Computed values

We ran rev-vdW-DF2 on an ordered monolayer of the carboxylic acid C11H5F17O2 (R-COOH → RCOO* + ½ H2, R = 1H,1H,2H,2H-perfluorodecyl) on Co(0001) (clean surface) (2-molecule cell, 3.81 molecules/nm²) (remark: this kind of calculation missed its lab check; such tilts were far too large) and found that its average inclination of the tails to the substrate normal is 28 degrees. We ran rev-vdW-DF2 on an ordered monolayer of the thiol C6H5F9S (R-SH → RS* + H*, R = 1H,1H,2H,2H-perfluorohexyl, H* on a surface anion) on pristine (110) surface of rutile SnO₂ (2-molecule cell, 1.86 molecules/nm²) (remark: this kind of calculation missed its lab check; sensitive to the slab's thickness; such tilts were far too large) and found that its average inclination of the tails to the substrate normal is 64 degrees. When an ordered monolayer of the phosphonic acid C7H9O3P (R-PO(OH)2 → RPO3H* + H*, R = benzyl, H* on a surface anion) on pristine (110) surface of rutile TiO₂ (2-molecule cell, 5.23 molecules/nm²) is calculated with rev-vdW-DF2 (remark: this kind of calculation missed its lab check; sensitive to the slab's thickness; such tilts were far too large; not every molecule is bonded to the surface; protons moved, so the layer isn't quite the equation's product), the average inclination of the tails to the substrate normal is 15 degrees. When an ordered monolayer of the phosphonic acid C6H7O3P (R-PO(OH)2 → RPO3H* + H*, R = phenyl, H* on a surface anion) on bare tetragonal SrTiO3(001), SrO-ended (3-molecule cell, 4.95 molecules/nm²) is calculated with rev-vdW-DF2 (remark: this kind of calculation missed its lab check; such tilts were far too large), the average inclination of the tails to the substrate normal is 13.7 degrees. When an ordered monolayer of the aminosilane C15H33NSi (O-H* + R-SiMe2(NMe2) → O-SiMe2R* + HNMe2, R = undec-10-enyl) on hydroxylated α-Al2O3(0001), with 15.3 bridging OH per nm² (3.41 molecules per nm², 2 per cell) is calculated with rev-vdW-DF2 (remark: this kind of calculation missed its lab check; such tilts were far too large), the average inclination of the tails to the substrate normal is 46.5 degrees. When an ordered monolayer of the alkyne C10H18 (R-C≡CH → RCC* + ½ H2, R = octyl) on pristine NiAl(110) (2-molecule cell, 3.46 molecules/nm²) is calculated with rev-vdW-DF2 (remark: this kind of calculation missed its lab check; such tilts were far too large), the average inclination of the tails to the substrate normal is 54 degrees. When an ordered monolayer of the carboxylic acid C8H8O2 (R-COOH → RCOO* + ½ H2, R = benzyl) on bare TiN(100) (4.48 molecules per nm², 2 per cell) is calculated with rev-vdW-DF2 (remark: this kind of calculation missed its lab check; such tilts were far too large), the average inclination of the tails to the substrate normal is 42 degrees.